Formula & Space group & Theory & Remark & Energy of mixing from Nb3ReSe8 and Sn3ReSe8 in the Cm structure [meV/atom] \\
\hline
NbSn2ReSe8 & #8 & r2SCAN+rVV10 & doubtful: it includes the strain energy of another functional's geometry & 88.10 \\